DFT results

Crystal & System & Theory & Ionization energy [eV] \\
\hline
BiSbSe$_{3}$ & ultrathin sheet, biaxial in-plane strain ε = +1% & SCAN & 5.9 \\